Calculated properties

According to PBEsol, Hf2OsAl3 (P63/mmc) has an average volume per atom of 16.5 Å^3/atom.

At the PBEsol level, W2B (tungsten hemiboride) (I4/mcm) shows a DOS within ~0.4 eV of E_F of 0.542 states/eV per atom.

According to BLYP+U, MgZnS2 (P3m1) (3 + 3 superlattice) has an average volume per atom of 22.6 Å^3/atom.

At the r2SCAN level, TaNbB4 (P6/mmm) (2 + 2 superlattice) shows a DOS within ~0.4 eV of E_F of 0.334 states/eV per atom, a G_H of 208.4 GPa, an E_Hill of 509.5 GPa, an elastic tensor component C11 of 617.2 GPa, an elastic tensor component C12 of 133.0 GPa and an elastic tensor component C13 of 204.6 GPa.

According to PBEsol, W2IrPt (P2/m) (4 + 4 superlattice) has an average volume per atom of 14.9 Å^3/atom.

At the HSE06 level, MnCoPt2 (P4/mmm) (remark: not the ground state) shows a calculated band gap E_g of 0.00 eV.

At the vdW-DF3-opt1 level, A15 W3Si (Pm-3n) shows a ΔH_f of -0.05 eV per atom.

At the MS1 level, NdYGa4Sb2 (P4/mmm) (1 + 1 superlattice) (remark: doubtful: the cells may be in different spin or electronic states, so their differences needn't come from the stated change) shows a DOS within ~0.4 eV of E_F of 0.586 states/eV per atom, a DOS spin polarization near E_F of 34.24 % and a maximum local spin moment of 2.699 μB.

According to PBEsol, Zn2TeSe (I-42d) has a m_e* of 0.09 m_0.

At the PBEsol level, IrPtSi2 (Pmc21) (1 + 1 superlattice) shows a DOS within ~0.4 eV of E_F of 0.164 states/eV per atom.

At the r2SCAN level, CuAgAl2O4 (R-3m) (2 + 2 superlattice) shows a ΔH_f of -2.28 eV per atom.

At the PET-OMat-S+D3(BJ) (machine-learned potential) level, SiGeS2Se2 (C2/m) (1 + 1 superlattice) shows a ΔH_f of -0.42 eV per atom.

According to PBEsol, Cs2Tl2NiPdSe4 (Pmm2) (1 + 1 superlattice) has an average volume per atom of 28.4 Å^3/atom.

At the PET-OMAD-S (machine-learned potential) level, Mg2SiAl2 (P2/m) shows a Debye temperature from elastic constants of 367.6 K.

At the HSE06 level, YLuBiO2 (Cmmm) (1 + 1 superlattice) shows a DOS within ~0.4 eV of E_F of 0.094 states/eV per atom.

According to BEEF-vdW, TaPdPtNi (P4/nmm) (1 + 1 superlattice) has a reflectivity at 589 nm of 58.05 %, a refractive index at a wavelength of 589 nm of 4.936, an extinction coefficient k at 589 nm of 3.439, a refractive index at a wavelength of 193 nm of 1.255 and an extinction coefficient k at 193 nm of 2.269.